{"formula": "amorphous 4:1:1 indium-gallium-zinc oxide", "case": "O atom (bonded to 3 In and 1 Ga; 3.65 Å from the defect) at an O vacancy with one H 3.7 Å away (charge -1; as H on metal; the missing O was bonded to 4 In; the metals nearest to the vacant site are Ga at 1.7 Å, In at 1.7 Å, In at 1.8 Å, In at 3.2 Å and Zn at 3.6 Å)", "xc": "DFT (r2SCAN)", "remark": "such values missed their lab check; a learned potential made the glass; it may ionize in a larger cell; metals trap two of the electrons, and in HSE06 such forms are almost never as stable as charge +1", "¹⁷O C_Q [MHz]": 2.51, "quadrupole asymmetry parameter η": 0.84}
{"formula": "chlorinated monoclinic HfO2(-111), with 9.2 Cl per nm²", "case": "ligand transfer Cl* + Si(CH3)3(NMe2) → NMe2* + SiCl(CH3)3, which hands NMe2 to a top Hf atom (originally bonded to 4 O and 3 Cl), 1.31 nm² cell", "xc": "RPBE//r²SCAN+rVV10", "remark": "not checked against measurements; a far lower form of the product probably exists; includes the strain of a crowded layer", "reaction energy with products still adsorbed, relative to the separated reactants [eV]": 1.56}
{"formula": "Ge(111) bearing one H per top Ge atom, following adsorption of 0.8 HF per nm²", "case": "removal of one surface atom as GeF(g), cell area 1.25 nm²", "xc": "HSE06//r²SCAN+rVV10", "remark": "not checked against measurements; a rebuilt layer, which a real surface needn't reach; an upper bound", "lowest removal energy found among the sites, with any ligands supplied by the surface [eV]": 5.02}
{"formula": "Si0.5Ge0.5(100) with Si–OH and Ge–H on every dimer, alternating sides along the dimer row", "case": "C atom (in C5H13AlO; bonded to H, O and 2 C) of reacted AlMe2(OiPr) (turned into C5H14AlO2 (with OH from the slab, on Si)), surface concentration Γ = 0.82 nm⁻²", "xc": "r²SCAN on r²SCAN+rVV10 geometries", "remark": "one random arrangement of the alloy; other products may be lower", "Bader charge on C in the ground state [e]": 0.37}
{"formula": "H substituting for one Ni atom 1.7 Å beneath the (100) surface of ferromagnetic Ni", "case": "H off-centre in the vacancy, vacancy formation energy included", "xc": "BEEF-vdW on rescaled rev-vdW-DF2 geometries", "remark": "the same calculation in rev-vdW-DF2 missed its lab check on pure metals", "substitutional energy of H in place of Ni (H from ½ H2 gas, Ni to FM bulk Ni) [eV]": 0.89, "impurity segregation energy, E(this site) − E(same site type 5.2 Å deep) [eV]": -0.59}
{"formula": "LiF", "sg": "Fm-3m", "case": "[110] tensile deformation with full transverse and shear relaxation", "xc": "DFT (r2SCAN)", "remark": "past the first instability in r2SCAN", "ε_trans along [001] at ε_axial = +15% [%]": -4.5, "ε_trans along [001] at ε_axial = +17.5% [%]": -5.1, "ε_trans along [001] at ε_axial = +20% [%]": -5.8, "ε_trans along [001] at ε_axial = +22.5% [%]": -6.3, "ε_trans along [001] at ε_axial = +25% [%]": -6.9, "ε_trans along [001] at ε_axial = +27.5% [%]": -7.4}
{"formula": "W(CH3)3Br2 + Al(CH3)3 → W(CH3)4Br + Al(CH3)2Br TS (ligand exchange, gas phase)", "case": "doublet path, step 1 of 2", "xc": "ωB97X-D3(BJ)", "absolute value of the imaginary frequency [cm^-1]": 39, "Hirshfeld group charge Q of the atoms originating from the first reactant [e]": 0.28, "net spin population on the first reactant fragment": 0.98}
{"formula": "α-cristobalite SiO2(101) slab with single (Q3) silanols at a coverage of 4.9 nm⁻²", "case": "surface O atom (bonded to Si, and to Ga of the adsorbate; 0.4 Å below the adsorbate-free surface's top heavy atom) beside the adsorbed product of the step O-GaCl2* + Sb(SiMe3)3 → O-GaCl(Sb(SiMe3)2)* + SiMe3Cl (earlier: GaCl3 monomer binds at O-H and loses Cl as HCl), surface concentration Γ = 0.61 nm⁻²", "xc": "r²SCAN ΔSCF on r²SCAN+rVV10 geometries", "remark": "its lab check passed, but had no case like this; the product may have lower forms", "initial-state term of ΔEB(O 1s) relative to the substrate line [eV]": -0.76}
{"formula": "α-Al2O3", "sg": "R-3c", "case": "C on O's site next to Zr on Al's site, in its lowest form at each charge", "xc": "hybrid DFT (HSE06)", "remark": "not checked against measurements", "relaxation volume in charge state +1 with the Fermi level at the valence band maximum [Å³]": 15.1, "relaxation volume ΔV_rel of the +1 charge state, Fermi energy at the conduction band edge [Å³]": 23.3, "sensitivity of the defect formation energy to biaxial tensile strain in the (001) plane, charge state +1, electron chemical potential at the VBM [meV/%]": -378, "lowest slope of formation energy vs. tensile strain among defect orientations, uniaxial stress along [100], charge +1, Fermi level at the valence band maximum [meV/%]": -158, "max. dE_f/dε over orientations (uniaxial stress ∥ [100], tensile ε > 0, q = +1, EF = E_VBM) [meV/%]": -118}
{"formula": "Cu2O", "sg": "Pn-3m", "case": "interstitial H, net spin 1 μB at charge 0 and 0 μB at charge -1, in a metastable form at charge 0", "xc": "hybrid DFT (HSE06)", "remark": "such values missed their lab check", "Franck–Condon relaxation energy in charge state 0 after a vertical transition from charge state -1 [eV]": 0.36, "Franck–Condon relaxation energy in charge state -1 after a vertical transition from charge state 0 [eV]": 0.28}
{"formula": "substitutional beryllium on an tantalum site in a-Ru37Ta37N26", "case": "mean of the per-site values", "xc": "DFT (r2SCAN)", "remark": "not checked against measurements; a learned potential made the glass; only 2 sites gave a value", "substitutional defect formation energy (bulk Be and bulk Ta reservoirs) [eV]": 1.69}
{"formula": "diffusion of the pair of substitutional Cu and a vacancy on Co sites along the Σ11 (113)[1-10] symmetric tilt grain boundary in fluorite CoSi2", "xc": "DFT-PBEsol", "remark": "not checked against measurements; a path might leave an antisite behind; a lower path may exist", "migration activation energy Ea,m parallel to [1-10] [eV]": 4.34, "migration activation energy Ea,m parallel to [33-2] [eV]": 4.34, "excess migration barrier over bulk for the easiest direction [eV]": 1.61, "migration barrier in the easiest direction minus the bulk's, plus the segregation energy [eV]": 0.04}
{"formula": "Sn(CH3)4 + HBr → Sn(CH3)3Br + CH4 protolysis transition state in the gas phase", "case": "S = 0 pathway", "xc": "ωB97X-D3(BJ)", "forming H–C bond length [Å]": 1.39, "H–C Mayer bond order (forming bond)": 0.38}
{"formula": "amorphous In-Zn-O with In:Zn = 2:1", "case": "Zn atom (bonded to 5 O; 3.85 Å from the defect) at an O vacancy holding one H (charge +1; as H on metal; the missing O was bonded to 4 In; nearest metals In at 1.9 Å, In at 2.1 Å, In at 2.4 Å, In at 2.6 Å and In at 3.3 Å)", "xc": "LAK on r²SCAN geometries", "remark": "such values missed their lab check; a learned potential made the glass; the sign means little, as η is near 1", "electric quadrupole interaction constant C_Q(⁶⁷Zn) [MHz]": 19.0}
{"formula": "dissociation of adsorbed SiClF3 into adsorbed SiF3 and Cl on Ni/Si-terminated NiSi(010) (b < a < c setting)", "xc": "optB88-vdW//rev-vdW-DF2", "remark": "not checked against measurements", "reaction energy for separately adsorbed reactants and products [eV]": -0.95}
{"formula": "Cu(110) with one Cu atom 3.7 Å below the surface replaced by Nb", "xc": "BEEF-vdW on rescaled rev-vdW-DF2 geometries", "remark": "the same calculation in rev-vdW-DF2 missed its lab check on pure metals", "reaction energy ΔE for host + Nb(s) → Nb-substituted host + Cu(s) [eV]": 1.21}